monoclinic HfO2 in P21/c, S on O's site next to interstitial Cu, in its lowest form at each charge by hybrid DFT (HSE06) (remark: not checked against measurements) => lowest principal elastic dipole moment at charge -1 and E$_F$ = E$_v$ (positive sign: defect expands the lattice) 14.0 eV, intermediate principal double-force moment of the defect (elastic dipole, positive = expansive), charge -1, Fermi level at the top of the valence band 23.7 eV, largest principal elastic dipole component, q = -1, Fermi level referenced to and set at the VBM (positive sign for lattice dilation) 36.3 eV